- In5AlP4As2 (space group Pm, No. 6), tellurium atom occupying a phosphorus lattice site (site 3 of 4), 1/16 substitution: HSE (remark: doubtful) ΔE_sub 1.13 eV
- B1 hafnium nitride, palladium atom occupying a hafnium lattice site, 1/16 substitution: r²SCAN (remark: doubtful) ΔE_sub 3.87 eV
- InTe (space group Fm-3m), Sr substituting for In, 1 in 16: PET-OMat-S (machine-learned potential) ΔE_sub -2.09 eV
- ZrPd2Sb (zirconium palladium antimonide) (space group P6_3/mmc, No. 194), germanium atom occupying an antimony lattice site, 1/8 substitution: HSE ΔE_sub 0.17 eV
- LaPtSn2 intermetallic (space group P2_1/m, No. 11), potassium atom occupying a lanthanum lattice site (15-fold site), 1/8 substitution: GGA-PBEsol (remark: doubtful) ΔE_sub 2.22 eV
- ZrNbSe2Te2 (space group P2/m, No. 10), bismuth atom occupying a tellurium lattice site, 1/8 substitution: MACE-MPA-0 (machine-learned potential) (remark: doubtful: it includes the strain energy of another functional's geometry) ΔE_sub 1.16 eV
- Be4CoAl intermetallic (space group F-43m, No. 216), palladium atom occupying a cobalt lattice site, 1/8 substitution: GGA-PBEsol ΔE_sub -0.03 eV
- BaIrCu intermetallic (space group C2/m, No. 12), strontium atom occupying a barium lattice site, 1/12 substitution: PET-OMat-S (machine-learned potential) ΔE_sub -0.16 eV
- Sn2As2Se5 (space group P-3m1, No. 164), bromine atom occupying a selenium lattice site (next to 3 As), 1/20 substitution: LDA (remark: doubtful: it includes the strain energy of another functional's geometry) ΔE_sub 0.58 eV
- Ru2PtCuAl2 intermetallic (space group P4/mmm, No. 123), palladium atom occupying a platinum lattice site, 1/4 substitution: HSE ΔE_sub 0.15 eV
- La8FeGa2 (space group P-1), Ba substituting for La (next to 4 Ga and 10 La), 1 in 24: r²SCAN ΔE_sub 0.42 eV
- YScRhNi intermetallic (space group F-43m, No. 216), zirconium atom occupying a scandium lattice site, 1/8 substitution: HSE ΔE_sub 0.40 eV
- TiNi2Al5 intermetallic (space group P2/m, No. 10), indium atom occupying an aluminum lattice site (site 3 of 4), 1/20 substitution: GGA-PBEsol ΔE_sub 0.91 eV
- TaAt4 (space group C2/m), Te substituting for At (site 3 of 3), 1 in 24: r2SCAN+D3(BJ)-ATM ΔE_sub 1.14 eV
- TiTa2C2 (titanium tantalum carbide) (space group C2/c, No. 15), oxygen atom occupying a carbon lattice site, 1/12 substitution: MACE-MPA-0 (machine-learned potential) ΔE_sub -1.98 eV
- Hg2Zn4STe5 (space group P1), In substituting for Zn (site 4 of 4), 1 in 12: PET-OMat-S+D3(BJ) (machine-learned potential) ΔE_sub 0.42 eV
- A15 Mo3Si (space group Pm-3n), Al substituting for Mo, 1 in 24: r²SCAN ΔE_sub 0.81 eV
- Hf4Zr2CN5 (space group C2/m, No. 12), arsenic atom occupying a nitrogen lattice site (site 2 of 3), 1/15 substitution: r²SCAN (remark: doubtful) ΔE_sub 4.83 eV
- In4AlPAs4 (space group I-4m2, No. 119), germanium atom occupying an arsenic lattice site (next to 2 Al and 2 In), 1/12 substitution: GGA-PBEsol (remark: doubtful: it relaxed to a cell whose proportions differ from the given one's by over 8%) ΔE_sub 1.41 eV
- HInO2 (space group P2_13, No. 198), lead atom occupying an indium lattice site, 1/8 substitution: GGA-PBEsol (remark: doubtful: the cell isn't fully relaxed) ΔE_sub 2.17 eV
- ZrSSe (space group P6_3mc, No. 186), chlorine atom occupying a sulfur lattice site, 1/8 substitution: r2SCAN+D3(BJ) ΔE_sub -0.12 eV
- Ti4C2SbP (space group P-6m2, No. 187), lead atom occupying an antimony lattice site, 1/4 substitution: r2SCAN+SOC ΔE_sub 0.27 eV
- Ta5CN4 (space group P-6m2, No. 187), phosphorus atom occupying a nitrogen lattice site (site 2 of 2), 1/16 substitution: r2SCAN+SOC ΔE_sub 3.03 eV
- Ti2Ag intermetallic (space group I4/mmm, No. 139), copper atom occupying a silver lattice site, 1/9 substitution: GGA-PBEsol ΔE_sub 0.10 eV
- Rh6B2Sn3Bi2 (space group P-62m, No. 189), palladium atom occupying a rhodium lattice site, 1/12 substitution: r²SCAN ΔE_sub 0.41 eV
- MnCoPdNi (space group P42/mmc), Au substituting for Co, 1 in 8: SevenNet-0 (machine-learned potential) ΔE_sub -0.16 eV
- LiBa2CuP2 (lithium barium copper phosphide) (space group P-6m2, No. 187), cadmium atom occupying a lithium lattice site, 1/4 substitution: LDA ΔE_sub 0.73 eV
- MgGeSn2O6 (space group R3), In substituting for Sn (site 1 of 2), 1 in 8: HSE (remark: doubtful: it includes the strain energy of another functional's geometry) ΔE_sub 0.76 eV
- rock-salt gallium telluride, aluminum atom occupying a gallium lattice site, 1/27 substitution: r2SCAN+SOC (remark: doubtful: it includes the strain energy of another functional's geometry) ΔE_sub -0.36 eV
- WC-type ruthenium monoboride, magnesium atom occupying a ruthenium lattice site, 1/18 substitution: SevenNet-l3i5 (machine-learned potential) ΔE_sub 1.52 eV
- Na2AcBiSe4 (sodium actinium bismuth selenide) (space group P2/m, No. 10), hafnium atom occupying an actinium lattice site, 1/4 substitution: r2SCAN+rVV10 ΔE_sub 2.49 eV
- Ru2AlSi (ruthenium aluminum silicide) (space group P4/mmm, No. 123), platinum atom occupying a ruthenium lattice site, 1/16 substitution: rMS-RPBEl (remark: doubtful: it includes the strain energy of another functional's geometry) ΔE_sub -0.72 eV